wurtzite AlN, complex formed by a N interstitial and substitutional Sc on the Al site, charge 0, spin 1/2, about Cs symmetry, nucleus: Al with 5 N at 1.88 to 2.03 Å, 2.01 Å from the atom with the most spin by PBEsol on HSE06 geometries -> ²⁷Al quadrupolar coupling constant 11.5 MHz, site spin magnetisation (Voronoi-cell integration) 0.025 electrons